Within PBEsol, CuGaW2O6 [R3] is found to have a mean atomic volume of 10.4 Å³ per atom.

Hg₂Ag₂P₂Se₃S₅ [P1, no. 1] was studied in PET-OMAD-S+D3(BJ) (machine-learned potential), where its mean atomic volume equals 21.0 Å³ per atom.

W3Si4 [I4/mmm] was studied in PET-OMat-S (machine-learned potential) (remark: without LO-TO splitting), where its maximum zone-center phonon frequency (no LO-TO splitting) equals 413 cm-1.

PbOsBe [I4mm, no. 107] was studied in PBEsol, where its C44 equals 71.83 GPa, its VRH Poisson's ratio equals 0.238, its polycrystalline longitudinal sound velocity equals 4.145 km/s, its transverse wave speed cT in a polycrystalline solid equals 2.429 km/s and its Debye temperature from elastic constants equals 320.8 K.

Within r2SCAN, AlFeVMo [P4mm, no. 99] (in the unit cell of MoMnFeAl) is found to have a magnetic moment of 0.67 μB/atom.

Within PBEsol, Hg₂Cd₃Se₅ [R3m, no. 160] (-1% biaxial strain parallel to (10-10)) is found to have a lowest ω_opt(Γ) (< 0 if imaginary) of 17.35 cm-1.

Within HSE06, Ag₃As₁₁ [Cm, no. 8] is found to have a theoretical bandgap energy of 0.85 eV.

Within HSE06+D3(BJ), Sb₄Se₃ [R-3m, no. 166] (-2% [1-100] uniaxial strain) is found to have a mean atomic volume of 26.3 Å³ per atom.

Within r2SCAN, LiCu3TiTe4 [P-43m] is found to have a lowest ω_opt(Γ) (< 0 if imaginary) of 59.90 cm-1.

Pd₈NbHf₃ [Immm, no. 71] was studied in PBEsol, where its density of electronic states g(E) within roughly 0.4 eV on either side of the Fermi level equals 0.528 states/eV per atom.

Within PET-MAD-S 1.6 (machine-learned potential), ZnMgSe₂ [P3m1, no. 156] (under 1.5 GPa pressure) is found to have a mean phonon thermal conductivity κph at a temperature of 300 K of 15.43 W m⁻¹ K⁻¹, a κL (⊥ c, 300 K) of 16.16 W m⁻¹ K⁻¹, a c-axis phonon thermal conductivity κph at room temperature of 13.97 W m⁻¹ K⁻¹ and an average lattice thermal conductivity of the isotopically pure crystal at room temperature of 16.57 W m⁻¹ K⁻¹.

Within HSE06, thallium bismuth selenide (TlBiSe₂) [R3m, no. 160] is found to have a theoretical direct gap Eg,dir of 0.832 eV.